[HSE06] W3VSe4Te4 (P3m1, #156): net magnetization = 0.08 μB/atom
[r2SCAN] CrCl3, sheet: average nearest-neighbor distance ⟨dNN⟩ = 2.349 Å, thickness t measured between outermost atomic centres = 2.679 Å, a-axis lattice constant = 5.983 Å, average distance from the Cr site to its 6 nearest neighbors = 2.349 Å
[PBEsol] intermetallic ZrNi4Zn (F-43m, #216), +0.8% (110) biaxial strain: ρ = 8.629 g cm⁻³, average nearest-neighbor distance ⟨dNN⟩ = 2.483 Å, distance from nickel to the closest atom in its first coordination shell = 2.331 Å, maximum distance from Ni to its first-shell neighbors = 2.401 Å, εzz (z normal to the (110) plane) = -0.679 %
[Stillinger-Weber (force field)] CdHgSSe (P3m1, #156), +2% (0001) biaxial strain: lowest zone-centre optic mode frequency (negative when imaginary) = 67.39 cm⁻¹